Calculated properties

## 4H-SiC (P63mc), Cl on C's site next to P on Si's site, 4H polytype, charge +1, spin 1/2, on the hexagonal site of C and the hexagonal site of Si, about Cs symmetry, nucleus: Si with 3 C at 1.83 Å and 1 Cl at 2.46 Å, with the most spin
hybrid DFT (HSE06) results
remark: the isotropic part lacks core polarization
²⁹Si principal hyperfine coupling constant (smallest in magnitude): -55.6 MHz
²⁹Si A-tensor principal component of second-largest magnitude: -55.7 MHz
²⁹Si HF tensor principal value A_ii (largest in magnitude): -186 MHz

## silicon, substitutional gallium dopant next to a cobalt interstitial, charge 0, spin 1, about C3v symmetry, nucleus: Si with 4 Si at 2.34 to 2.39 Å and 1 Co at 2.45 Å, 2.45 Å from the atom with the most spin, mean of 3 alike
hybrid DFT (HSE06) results
remark: the isotropic part lacks core polarization
²⁹Si principal hyperfine coupling constant (smallest in magnitude): -4.68 MHz
²⁹Si A-tensor principal component of second-largest magnitude: -6.41 MHz
²⁹Si HF tensor principal value A_ii (largest in magnitude): -7.20 MHz